DFT results

GaAl5As6 (space group C2/m), (100) surface, 13.4 Å film; DFT (r2SCAN) (remark: doubtful); density of states N(E) averaged over approximately EF ± 0.2 eV: 0.217 states/eV per atom
calcite-type magnesium carbonate, neutral O vacancy (VO), pure-element reservoirs, 40-atom supercell; DFT (PBEsol); formation enthalpy: 5.25 eV
BaSrHfZrO6 (space group P4/nmm); DFT-LDA (remark: doubtful: it includes the strain energy of another functional's geometry); E_form: -3.90 eV per atom
RuPtAl2 (space group Fm-3m); DFT (PBEsol); density of states N(E) averaged over approximately EF ± 0.4 eV: 0.351 states/eV per atom
4H-silicon carbide; PBE+D4 (remark: doubtful: it includes the strain energy of another functional's geometry); E_form: -0.33 eV per atom [measured: formation enthalpy = -66.6 kJ/mol (4H)]
β-Si3N4 (space group P63/m), (0001) surface, 4.4 Å film; RPBE (remark: doubtful: it includes the strain energy of another functional's geometry); γ_surf: 2.62 J/m² [measured: Si3N4 (phase not stated): mean surface energy = 1.8 J/m² (clean powder surface)]
Th3Al2 (space group P4/mbm), Y dopant on a Th site (YTh) (14-fold site), sublattice concentration 1/18; DFT (PBEsol) (remark: doubtful: the cells may differ in a second way, such as a distortion that only some of them made, so their differences needn't come from the stated change); density of states N(E) averaged over approximately EF ± 0.4 eV: 1.235 states/eV per atom
Al4AsSb3 (space group P-43m); PBE+D3(BJ); maximum zone-centre vibrational frequency of the computational cell: 353.6 cm-1; Poisson's ratio (Voigt–Reuss–Hill average): 0.271; HV (empirical estimate): 4.751 GPa; aggregate compressional wave velocity VP: 4.920 km/s; polycrystalline transverse sound velocity: 2.756 km/s; elastic Debye temperature θD: 302.7 K
AgTiGe (space group P-62m), (10-10)-oriented surface, 11.7-Å-thick slab; DFT (PBE); electron work function: 3.85 eV
TiCoSi (space group P31m), As dopant on a Si site (AsSi) (next to 3 Co and 6 Ti), sublattice concentration 1/9; DFT (r2SCAN) (remark: doubtful); ΔE_sub: -0.28 eV
η2-AlCu (space group C2/m), (100) surface, 15.7 Å film; DFT (PBEsol); density of states N(E) averaged over approximately EF ± 0.2 eV: 0.242 states/eV per atom
Mg2Cu3Zn (space group R-3m), neutral Zn vacancy, 24-atom cell, from the pure elements; PBE+D3(BJ) (remark: doubtful: it includes the strain energy of another functional's geometry); formation enthalpy: 1.65 eV
In7Bi (space group P-6m2), neutral In vacancy (VIn) (site 3 of 3), 24 atoms/cell; DFT (PBEsol); density of states N(E) averaged over approximately EF ± 0.4 eV: 0.532 states/eV per atom
Si2As2O (space group Cmc2_1); MACE-MPA-0 (machine-learned potential); volume: 21.2 Å3/atom
HfMoN2 (space group P-6m2), (11-20) surface, 8.8 Å film; DFT (PBEsol); electron work function: 4.07 eV
TiSiGe (space group P2/c), (001) surface, 4.2 Å film; revPBE; calculated bandgap energy: 0.00 eV
Hf2CSi (space group Pmn2_1), (100)-oriented surface, 8.0-Å-thick slab; DFT (PBEsol); electron work function: 4.04 eV
Mo2S3Te (space group P3m1), neutral antisite Mo on the Te sublattice (MoTe), 24 atoms/cell; HSEsol (remark: doubtful); total spin moment ms of the cell: 2 Bohr magnetons
alumina (Al2O3) (space group R3m), (11-20)-oriented surface, 6.0-Å-thick slab; AM05 (remark: doubtful: it includes the strain energy of another functional's geometry); γ_surf: 1.44 J/m² [measured: Al2O3 (phase not stated): mean surface energy = 0.9 J/m²]
3R-WS2 (space group R3m), sheet, 1 layer; PBE+D3(BJ); cleavage energy: 0.55 J/m²
β-gallium oxide (space group C2/m), (100)-oriented surface, 11.9-Å-thick slab; RPBE (remark: doubtful: it includes the strain energy of another functional's geometry); γ_surf: 0.31 J/m²
MgGe3O4, 2D form; SCAN (remark: doubtful); conduction band minimum below the vacuum level: 3.09 eV
W2S3Se (space group C2/m), Bi dopant on a W site (BiW) (next to 4 S and 2 Se), sublattice concentration 1/8; r2SCAN+rVV10 (remark: doubtful: it includes the strain energy of another functional's geometry); ΔE_sub: 6.28 eV
Fe2P-type Pt2Ge (space group P-62m), (10-10)-oriented surface, 17.7-Å-thick slab; DFT (PBEsol); density of states N(E) averaged over approximately EF ± 0.2 eV: 0.281 states/eV per atom